We ran PBEsol ΔSCF on r²SCAN+rVV10 geometries on a surface Zr atom (bonded to 6 O, and to O of the adsorbate; 1.4 Å below the adsorbate-free surface's top heavy atom; one of 3 alike) beside intact adsorbed W(CO)6 on bare monoclinic ZrO2(-111) (coverage 0.75 per nm²) (remark: its lab check passed, but had no case like this; its calibration, in a metal, may not carry over; less sure, as electrons probably drifted into a level that the hole pulls down; less sure for a transition metal in a compound) and found that its Zr 3d5/2 BE (vs. E_vac of the adsorbate-free surface, one-point calibration to experiment) is 186.43 eV.
When a Zr atom (in C6H18N3O3Zr; bonded to 3 N, and to 2 O of the surface) of the adsorbed product of the step O-Zr(NMe2)3* + O3 → O-Zr(NMe2)2(NMeCH2-OOOH)* (earlier: Zr(NMe2)4 binds at O-H and loses NMe2 as HNMe2) on α-cristobalite SiO2(101) with 4.9 Q³ silanols/nm² (areal coverage of 0.61 per square nanometer) is calculated with r²SCAN ΔSCF on r²SCAN+rVV10 geometries (remark: its lab check passed, but had no case like this; its calibration, in a metal, may not carry over; the product may have lower forms; less sure for a transition metal in a compound), the Zr 3d5/2 BE (vs. E_vac of the adsorbate-free surface, one-point calibration to experiment) is 186.45 eV.